DFT results

Q: What does MACE-MPA-0 (machine-learned potential) give for Ta5Nb2C7 (R-3m)?
A: The ΔE$_{f}$ is -0.61 eV per atom.

Task: estimate the PBEsol result for CaY2Te3 (Immm).
Answer: ΔE$_{f}$ -1.46 eV per atom

Task: estimate the r2SCAN+D3(BJ) result for MgCdO$_{2}$ (#59).
Answer: ΔE$_{f}$ -2.09 eV per atom

Task: estimate the r2SCAN result for Ag$_{3}$VSe$_{4}$ (#215).
Answer: ΔE$_{f}$ -0.40 eV per atom

Task: estimate the MS-B86bl result for BaIn$_{2}$O$_{4}$ (#227).
Answer: ΔE$_{f}$ -1.78 eV per atom

Q: What does SevenNet-l3i5 (machine-learned potential) give for La$_{5}$P$_{4}$As (#71)?
A: The ΔE$_{f}$ is -1.61 eV per atom.

Q: What does MS1 give for ThRuSi$_{3}$ (#107) (remark: doubtful: it includes the strain energy of another functional's geometry)?
A: The ΔE$_{f}$ is -0.59 eV per atom.

Q: What does r2SCAN give for Ti$_{3}$Ir$_{2}$Pd (#123)?
A: The ΔE$_{f}$ is -0.81 eV per atom.

Task: estimate the PET-MAD-S 1.6 (machine-learned potential) result for SnGeSi$_{8}$ (#8).
Answer: ΔE$_{f}$ 0.05 eV per atom

Q: What does r2SCAN+rVV10 give for Mo$_{4}$Se$_{2}$STe$_{5}$ (#8)?
A: The ΔE$_{f}$ is -0.47 eV per atom.

Task: estimate the RPA@r2SCAN result for Ti$_{4}$CO$_{3}$ (#221).
Answer: ΔE$_{f}$ -2.16 eV per atom

Task: estimate the PET-MAD-S 1.6 (machine-learned potential) result for LaPdSb2 (P4/nmm).
Answer: ΔE$_{f}$ -0.99 eV per atom

Q: What does r2SCAN give for Si$_{2}$SeS (#1) (remark: doubtful: it includes the strain energy of another functional's geometry)?
A: The ΔE$_{f}$ is -0.42 eV per atom.

Task: estimate the PBEsol result for Ga$_{3}$AlPN$_{2}$As (#6).
Answer: ΔE$_{f}$ -0.42 eV per atom

Q: What does r2SCAN+SOC give for LiMgWPd$_{9}$ (#139)?
A: The ΔE$_{f}$ is -0.26 eV per atom.

Q: What does rSCAN give for MnZnGa$_{4}$O$_{8}$ (#216) (remark: doubtful: it includes the strain energy of another functional's geometry)?
A: The ΔE$_{f}$ is -2.05 eV per atom.

Task: estimate the r2SCAN result for fergusonite GdNbO$_{4}$.
Answer: ΔE$_{f}$ -3.41 eV per atom

Q: What does r2SCAN+SOC give for HfTiV$_{2}$N$_{4}$ (#160) (remark: doubtful: it includes the strain energy of another functional's geometry)?
A: The ΔE$_{f}$ is -1.49 eV per atom.

Q: What does MACE-MPA-0 (machine-learned potential) give for MgHf$_{2}$Ni$_{2}$ (#127)?
A: The ΔE$_{f}$ is -0.41 eV per atom.

Q: What does MACE-MPA-0 (machine-learned potential) give for Ti$_{3}$Ag$_{3}$Au (#63)?
A: The ΔE$_{f}$ is -0.10 eV per atom.

Q: What does vdW-DF2 give for MnAg$_{2}$Au$_{6}$Cu$_{2}$ (#12) (remark: doubtful: it includes the strain energy of another functional's geometry)?
A: The ΔE$_{f}$ is 0.17 eV per atom.

Task: estimate the r2SCAN result for Nb3S (Pm-3n).
Answer: ΔE$_{f}$ -0.24 eV per atom

Q: What does PBEsol give for Ti2Co2In (P4/mbm)?
A: The ΔE$_{f}$ is -0.35 eV per atom.

Task: estimate the TM result for CuGa2PSeS (C2221).
Answer: ΔE$_{f}$ -0.43 eV per atom